Compound & Case & Method & Remark & E$_{seg}$ at the most stable site (reference: most stable site in bulk Ir, negative = bound) [eV] \\
\hline
Cu-doped Σ5 (001) twist grain boundary of fcc Ir & with 1.35 solute atoms per square nanometre & RPBE & the same calculation in r2SCAN missed its lab check & -0.30 \\